Calculated properties

Calculations on the gas-phase dissociative ionization e⁻ + SiMe3(dmae) → SiMe3⁺ + dmae + 2 e⁻ (dmae: 2-dimethylaminoethoxo) with ωB97M-V//ωB97X-D3(BJ) (remark: not checked against measurements) yield a thermochemical threshold energy at 0 K of 11.15 eV.
With B2GP-PLYP-D3(BJ)//ωB97X-D3(BJ), we obtain for the gas-phase ion-pair formation e⁻ + MoO2(acac)2 → MoO2(acac)⁺ + acac⁻ + e⁻ (acac: acetylacetonato) (remark: not checked against measurements) a thermochemical threshold energy at 0 K of 7.65 eV.
With r²SCAN-D4//ωB97X-D3(BJ), we obtain for dissociative electron ionisation of an isolated IrH molecule into Ir⁺, neutral H and 2 outgoing electrons (remark: not checked against measurements; includes a large, rough spin-orbit shift; a ground state's spin is unsure) a thermochemical threshold energy at 0 K of 11.97 eV.
With B2GP-PLYP-D3(BJ)//ωB97X-D3(BJ), we obtain for the gas-phase ion-pair dissociation e⁻ + GaI₃ → GaI₂⁺ + I⁻ + e⁻ (remark: not checked against measurements) a thermochemical threshold energy at 0 K of 7.21 eV.
With ωB97M-V//ωB97X-D3(BJ), we obtain for the gas-phase dissociative ionization e⁻ + YCp2 → YCp + Cp⁺ + 2 e⁻ (remark: not checked against measurements; a ground state's spin is unsure) a thermochemical threshold energy at 0 K of 12.42 eV.
With ωB97M-V//ωB97X-D3(BJ), we obtain for the gas-phase DEA pathway of GaCl(OH) with GaCl⁻ as the ionic fragment and OH as the neutral fragment (remark: not checked against measurements) a thermochemical threshold energy at 0 K of 1.82 eV.
With ωB97M-V//ωB97X-D3(BJ), we obtain for the gas-phase dissociative electron attachment e⁻ + SnMe3(OCH2CF3) → SnMe3 + OCH2CF3⁻ (remark: not checked against measurements) a thermochemical threshold energy at 0 K of 1.30 eV.
With B2GP-PLYP-D3(BJ)//ωB97X-D3(BJ), we obtain for the gas-phase dissociative electron attachment e⁻ + Sn(OtBu) → Sn⁻ + OtBu (remark: not checked against measurements) a thermochemical threshold energy at 0 K of 2.23 eV.